We ran DFT (PBEsol) on the Ge_i defect in 3C-carborundum (F-43m) (in the lowest-energy configuration along its migration path) (remark: a rival form or path lies close; not checked against measurements) and found that its P_min (q = 0), lowest principal value of the elastic dipole tensor P_ij (P > 0 for expansion) is 16.0 eV, its middle principal value of the elastic dipole tensor P_ij at q = 0 (positive = expands the crystal) is 33.9 eV and its largest principal value of the elastic dipole tensor in charge state 0 (positive for lattice expansion) is 46.0 eV.
When the 96 O atoms in amorphous In-Ga-Zn oxide (In:Ga:Zn = 3:1:2) (defect-free, quenched sample 6) is calculated with DFT (r2SCAN) (remark: not checked against measurements; a learned potential made the glass), the standard deviation of the initial-state O 1s core-level shift across atoms is 0.34 eV, the lowest initial-state O 1s BE shift relative to the site average is -0.92 eV and the maximum initial-state O 1s binding-energy shift relative to the mean over these atoms is 1.00 eV.
When 4H-SiC (P63mc) with Al on 2.78% of the Si sites (1.3×10²¹ cm⁻³) (periodic array of neutral dopants, site beside 4 C (hexagonal), at the undoped r2SCAN lattice, site symmetry 3m, no spin-orbit coupling) is calculated with TASK on r2SCAN geometries (remark: not checked against measurements; another form is close in energy, and other methods may prefer it), the doped-to-undoped band velocity ratio at the Fermi surface, corrected for supercell band folding is 0.92, the unfolded-band spectral weight at k_F is 80 %, the Al-projected weight of the band at E_F is 3.1 % and the Fermi-surface band character from the original atom on the dopant site, before substitution is 0.7 %.
When an unsupported (001) nanosheet comprising 5 cationic layers of antipolar Pbca-ZrO2 (clean slab, indexed to a 10.1 × 5.3 × 5.1 Å bulk cell) is calculated with one-shot HSE06 on r2SCAN+rVV10 orbitals and geometries (remark: not checked against measurements; the k-mesh can miss a band edge), the electron affinity measured from the bulk E_C to the mean of the two surface vacuum levels is 2.43 eV.
When the isolated neutral Y–Mo diatomic system (lowest potential curve found, separated-atom asymptote set to zero) is calculated with scalar-relativistic MP2 (remark: not checked against measurements; less sure, as one determinant describes the pair poorly), the interaction potential at an internuclear distance of 2 Å is -1.097 eV.
We ran HSE06 on r2SCAN geometries on a Ga atom (with a share of the trapped electrons; neighbours O at 1.86, 1.89 and 1.91 Å; nearest metal Ga at 2.57 Å; 1.57 Å from the defect) at an O vacancy (charge 0; the missing O was bonded to 2 Ga and 1 Zn; nearest metals Ga at 1.4 Å, Ga at 1.6 Å, Zn at 2.2 Å, Ga at 3.3 Å and In at 3.3 Å) in amorphous InGaZnO4 with a low mass density of 5.24 g cm⁻³ (remark: such values missed their lab check; a learned potential made the glass; the sign means little, as η is near 1) and found that its NQCC C_Q for Ga-71 is -18.9 MHz and its η_Q is 0.91.
When the conversion of Ti(CH3)Cl3(g) + 6 SiHCl3(g) into TiSi2(s) + SiCl3CH3(g) + 3 SiCl4(g) + 6 HCl(g) is calculated with rev-vdW-DF2 (remark: this method missed its lab check, putting depositions too far uphill), the reaction energy (electronic) is 3.52 eV, the free energy of reaction, ΔG_r, at 200 °C and a partial pressure of 1 bar for each gas is 2.09 eV, the free energy of reaction, ΔG_r, at 300 °C and a partial pressure of 1 bar for each gas is 1.81 eV and the free energy of reaction, ΔG_r, at 400 °C and a partial pressure of 1 bar for each gas is 1.52 eV.
When an ordered monolayer of the carboxylic acid C9H18O2 (R-COOH → RCOO* + H*, R = octyl, H* on a surface anion) on bare anatase TiO2(101) (2.58 molecules per nm², 1 per cell) is calculated with BEEF-vdW on rev-vdW-DF2 geometries (remark: not checked against measurements), the ΔE_rxn per molecule (vs uncoated surface + gas, negative if favourable) is -1.40 eV.
We ran RPBE on Ti at the Σ5 (310)[001] symmetric tilt grain boundary in fcc Cu (one solute atom per 0.81 nm²) (remark: only its sign in r2SCAN was checked against measurements) and found that its change in ideal work of separation per segregant atom, Rice-Wang thermodynamic model, segregant remaining at its as-fractured site (negative if embrittling) is 1.18 eV.
When Gd-doped polar orthorhombic ZrO2 (Pca2₁) with Gd on 6.25% of cation sites and charge-compensating vacancies on 1.56% of O sites (at zero stress, one Zr30Gd2O63 SQS realization, spatially uniform switching, roles of polar and spacer layers exchanged) is calculated with DFT (r2SCAN) (remark: not checked against measurements), the polarisation switching barrier is 20.5 meV per formula unit, the energy offset of the reversed-polarization state from the starting state, without dopant migration is 5.1 meV per formula unit and the spontaneous polarization P_s (half the switched charge along c) is 45.9 μC cm⁻².
When the gas-phase reaction PCl → P + Cl is calculated with a collision-limit estimate on PBE0-D3(BJ) (remark: not checked against measurements), the log10 of an upper bound on the high-pressure rate constant in s⁻¹ at 200 °C is -22.7, the log10 of an upper bound on the high-pressure rate constant in s⁻¹ at 300 °C is -16.1 and the log10 of an upper bound on the high-pressure rate constant in s⁻¹ at 400 °C is -11.5.
We ran DFT (r2SCAN) on Zn on Al's site in TiAl3 (I4/mmm) (the lowest of the inequivalent sites, rich limits set by the pure elements or spontaneous vacancies, ignoring other compounds) (remark: not checked against measurements) and found that its heat of solution of bulk zinc at the Ti-rich limit is -0.05 eV and its heat of solution of bulk zinc at the Al-rich limit is 0.53 eV.